PET-OMat-S (machine-learned potential) predicts that TlCu2InCl6 (R-3) (remark: without LO-TO splitting) has an ω_max(Γ) of 267 cm^-1.
DFT-PBEsol gives MgHg2O3 (P3m1) (remark: without LO-TO splitting) an ω_max(Γ) of 576 cm^-1.